{"compound": "C4H5N", "space_group": "Pnma", "method": "r2SCAN+rVV10", "electron density of states mass [m_e]": 1.6, "effective density of conduction states at 300 K [per cm³]": 5e+19, "distance to the next conduction band [eV]": 0.28, "hole mass [m_e]": 3.8, "hole density of states mass [m_e]": 6.8, "effective density of valence states at 300 K [per cm³]": 4.5e+20}
{"compound": "silver selenate (Ag2SeO4)", "space_group": "I-42m", "method": "r2SCAN meta-GGA", "electron density of states mass [m_e]": 0.38, "effective density of conduction states at 300 K [per cm³]": 6e+18, "distance to the next conduction band [eV]": 4.51, "hole mass [m_e]": 1.1, "hole density of states mass [m_e]": 1.3, "effective density of valence states at 300 K [per cm³]": 3.6e+19}
{"compound": "Li3V2(HPO4)2(PO4)2", "space_group": "P1", "method": "r2SCAN+U", "electron density of states mass [m_e]": 7.1, "effective density of conduction states at 300 K [per cm³]": 4.8e+20, "distance to the next conduction band of its spin [eV]": 0.12, "distance to the conduction bottom of the other spin [eV]": 0.91, "hole mass [m_e]": 16, "hole density of states mass [m_e]": 7.6}
{"compound": "BaTmFe4O7", "space_group": "P21", "method": "r2SCAN+U", "electron density of states mass [m_e]": 13, "effective density of conduction states at 300 K [per cm³]": 1.2e+21, "distance to the next conduction band of its spin [eV]": 0.00, "distance to the conduction bottom of the other spin [eV]": 0.16, "hole mass [m_e]": 33, "hole density of states mass [m_e]": 14}